Calculated properties

* (100) ordered Hf0.5Ti0.5O2 surface (space group I-4m2), 5.8 Å thin film: HSE03 (remark: doubtful: the cells may differ in a second way, such as a distortion that only some of them made, so their differences needn't come from the stated change) calculated direct band gap 4.051 eV
* ordered InP0.8As0.2 (space group I-4m2): GGA-PBE θD from elastic constants 277.5 K
* SnSb2S2Te2 (space group R3m), As dopant on a Te site (As_Te) (3-fold site), 1/8 substitution: rev-vdW-DF2 ΔE_sub 0.14 eV
* PtAs2 (space group Pa-3), Ir substituting for Pt, 1 in 8: WC (remark: doubtful: it includes the strain energy of another functional's geometry) ΔE_sub 0.31 eV